BaSrZnO3 (barium strontium zinc oxide) [Cmcm, orthorhombic]; r²SCAN shifted to the HSE06 gap; energy at which direct absorption first reaches 1 per micrometre: 3.84 eV; theoretical energy difference ΔE (absorption onset minus band gap): 0.03 eV; energy at which direct absorption first reaches 10 per micrometre: 4.96 eV; linear absorption coefficient (direct transitions, 589 nm): 0.00 per μm; photovoltaic efficiency limit of a 0.5 μm film from direct optical transitions: 0.2 %
Ba2BiScTi2O9 [Cmmm]; r²SCAN shifted to the HSE06 gap; energy at which direct absorption first reaches 1 per micrometre: 3.98 eV; theoretical energy difference ΔE (absorption onset minus band gap): 0.51 eV; energy at which direct absorption first reaches 10 per micrometre: 4.15 eV; linear absorption coefficient (direct transitions, 589 nm): 0.00 per μm; photovoltaic efficiency limit of a 0.5 μm film from direct optical transitions: 0.1 %
K3PrAc2Se6 (potassium praseodymium actinium selenide) [C2/m, monoclinic]; r²SCAN+rVV10 shifted to the HSE06 gap (remark: 4f levels left out); energy at which direct absorption first reaches 1 per micrometre: 3.37 eV; theoretical energy difference ΔE (absorption onset minus band gap): 0.32 eV; energy at which direct absorption first reaches 10 per micrometre: 3.49 eV; linear absorption coefficient (direct transitions, 589 nm): 0.00 per μm; photovoltaic efficiency limit of a 0.5 μm film from direct optical transitions: 2.0 %
calcite-type aluminium orthoborate; r²SCAN shifted to the HSE06 gap; energy at which direct absorption first reaches 1 per micrometre: 8.54 eV; theoretical energy difference ΔE (absorption onset minus band gap): 0.59 eV; energy at which direct absorption first reaches 10 per micrometre: 9.23 eV; linear absorption coefficient (direct transitions, 589 nm): 0.00 per μm; photovoltaic efficiency limit of a 0.5 μm film from direct optical transitions: 0.0 %
C8H12N6O3 [P-1]; r²SCAN+rVV10 shifted to the HSE06 gap; energy at which direct absorption first reaches 1 per micrometre: 4.37 eV; theoretical energy difference ΔE (absorption onset minus band gap): 0.07 eV; energy at which direct absorption first reaches 10 per micrometre: 4.44 eV; linear absorption coefficient (direct transitions, 589 nm): 0.00 per μm; photovoltaic efficiency limit of a 0.5 μm film from direct optical transitions: 0.0 %
Br3O2Sr2 [C2/m, monoclinic]; r²SCAN+rVV10 shifted to the HSE06 gap; energy at which direct absorption first reaches 1 per micrometre: 3.37 eV; theoretical energy difference ΔE (absorption onset minus band gap): 0.02 eV; energy at which direct absorption first reaches 10 per micrometre: 7.31 eV; linear absorption coefficient (direct transitions, 589 nm): 0.00 per μm; photovoltaic efficiency limit of a 0.5 μm film from direct optical transitions: 1.1 %
O8PmRbSe2 [P-3, trigonal]; r²SCAN shifted to the HSE06 gap (remark: 4f levels left out); energy at which direct absorption first reaches 1 per micrometre: 6.57 eV; theoretical energy difference ΔE (absorption onset minus band gap): 0.45 eV; energy at which direct absorption first reaches 10 per micrometre: 7.21 eV; linear absorption coefficient (direct transitions, 589 nm): 0.00 per μm; photovoltaic efficiency limit of a 0.5 μm film from direct optical transitions: 0.0 %
HoAl3Cl12 [P3112]; r²SCAN+rVV10 shifted to the HSE06 gap (remark: 4f levels left out); energy at which direct absorption first reaches 1 per micrometre: 5.81 eV; theoretical energy difference ΔE (absorption onset minus band gap): 0.05 eV; energy at which direct absorption first reaches 10 per micrometre: 7.29 eV; linear absorption coefficient (direct transitions, 589 nm): 0.00 per μm; photovoltaic efficiency limit of a 0.5 μm film from direct optical transitions: 0.0 %